Computed values

compound  space group  case  method  surface energy σ [J m-2]
ScHf<sub>5</sub>N<sub>4</sub>  No. 12  (100)-oriented surface  DFT-r2SCAN  1.74
LaSbO4  P21/c  (001) surface  r2SCAN+rVV10  1.11
KGeAs  No. 186  (0001)-oriented surface  DFT-r2SCAN  0.47
Sc4C3  I-43d  (100) surface  DFT-r2SCAN  1.89
ordered Mg<sub>0.5</sub>Cd<sub>0.5</sub>SiP<sub>2</sub>  No. 82  (100)-oriented surface  DFT-r2SCAN  1.19
defect chalcopyrite zinc aluminum selenide  -  (121)-oriented surface  DFT-r2SCAN  0.61
V<sub>20</sub>PdSi<sub>4</sub>C<sub>7</sub>  No. 35  (110)-oriented surface  DFT-r2SCAN  2.46
Ta<sub>4</sub>Ni<sub>9</sub>Cu<sub>3</sub>  No. 25  (011)-oriented surface, no spin  DFT-r2SCAN  2.66
A15 V<sub>3</sub>As  No. 223  (221)-oriented surface  DFT-r2SCAN  2.44
LaRh<sub>5</sub>Si<sub>2</sub>  No. 71  (121)-oriented surface  DFT-r2SCAN  1.72
TiMoB  Cmcm  (101) surface  r2SCAN+rVV10  3.21
CaNb<sub>4</sub>O<sub>8</sub>  No. 8  (111)-oriented surface  DFT-r2SCAN  0.73
Mo<sub>6</sub>Fe<sub>3</sub>NiN<sub>2</sub>  No. 4  (001)-oriented surface  DFT-r2SCAN  2.86
Cs<sub>2</sub>AgNbS<sub>4</sub>  No. 70  (001)-oriented surface  r2SCAN+rVV10  0.19
TiW  No. 227  (310)-oriented surface  DFT-r2SCAN  2.66
Nd8Cr7RuO24  P-1  (1-10) surface  r2SCAN+U  1.66